According to HSE06, the (110) surface of intermetallic Rh4NiIn5 in P4/mmm (8.8 Å slab) (remark: doubtful: it includes the strain energy of another functional's geometry) has a surface energy σ of 1.3 J m-2.
According to r²SCAN+SOC, the (001) surface of intermetallic TaRh in P2/m (4.5 Å slab) has a surface energy σ of 2.2 J m-2.
According to r2SCAN, the (100) surface of dicobalt germanide in Pnma (7.4 Å slab) has a surface energy σ of 1.4 J m-2.
At the PBEsol level, the (110) surface of intermetallic Ti4Ta4W3 in C2/m (8.9 Å slab) shows a surface energy σ of 2.7 J m-2.